PET-MAD-S 1.6 (machine-learned potential) predicts that ordered LiZnSb0.25P0.75 in P-43m, #215 has a V/N of 16.8 A^3/atom.
PET-OMAD-S+D3(BJ) (machine-learned potential) gives ordered In0.5Ga0.5As0.5Sb0.5 in P3m1, #156 a V/N of 27.4 A^3/atom.
PBE+D3(BJ) predicts that Sn3Se4S2 in P-1, #2 has a V/N of 24.6 A^3/atom.
DFT-PBE gives MoIn in Pm-3m, #221 a V/N of 18.2 A^3/atom.
AM05 predicts that BiNb6Sb in Pm-3, #200 has a V/N of 18.2 A^3/atom.
MACE-MPA-0 (machine-learned potential) predicts that NiRuGe2 in P2_1, #4 has a V/N of 13.7 A^3/atom.
PET-MAD-S 1.6 (machine-learned potential) gives ordered Al0.5Ga0.5As in Cm, #8 a V/N of 22.9 A^3/atom.
PET-OMat-S (machine-learned potential) gives Y2Re2AlSb in Amm2 a V/N of 21.3 A^3/atom.